DFT results

compound; symmetry; system; theory; result
InGaO3; R-3; temperature: 300, bands: hse06, carriers: electrons, doping: 19; AMSET (r²SCAN's bands fitted to HSE06's, with spin-orbit coupling); "thermoelectric power from AMSET for 10¹⁹ electrons/cm³ at 300 K -103 uV/K; AMSET-calculated power factor (PF) at 300 K, maximised over electron concentration 3.7 μW/(cm K²); n-type PF_max at 300 K (AMSET, best axis) 3.8 μW/(cm K²); n-type power factor anisotropy at 300 K (AMSET, best-axis peak over worst-axis value at the same doping) 1.0; peak dimensionless figure of merit for electron carriers at 300 K with an assumed phonon thermal conductivity κph 0.11"
MgHfTeO6; P312; -; HSE06; "calculated min. direct gap 5.28 eV; ρ_calc 6.99 g/cm^3; energy relative to competing phases 13 meV/atom"
Ba4PdAs2; I-42d; -; r²SCAN+rVV10; calculated E_gap 0.74 eV
tellurium dioxide; P212121; -; BSE on r²SCAN; "X-ray linear dichroism (XLD) at the oxygen K edge 2.04 Mb; BSE core-exciton binding energy of the first O K-edge peak -0.1 eV"
ScSbTe; P4/nmm; -; r²SCAN+rVV10; atomic volume 25.2 Å^3/atom
Zn3GaAl3 intermetallic; R-3; spin-orbit: if heavy; r2SCAN; "ω_log (r2SCAN, with any SOC correction) 14.8 meV; defect-free London length λL calculated with r2SCAN, including the spin-orbit correction if any 25 nm; ξ0 (clean limit, r2SCAN + any SOC correction) 550 nm; relative spread of the superconducting gap over the Fermi surface (r2SCAN, with any SOC correction) 25 %; λ⟨ω²⟩ (r2SCAN, with any SOC correction) 235 meV²"
Ho2AgIn3 intermetallic; P3m1; -; r²SCAN, from the Fermi surface; average Drude plasma frequency 2.37 eV
yttrium copper oxide Y3Cu3O8; P21; (001)-oriented surface; r2SCAN; E_surf 1.00 J/m^2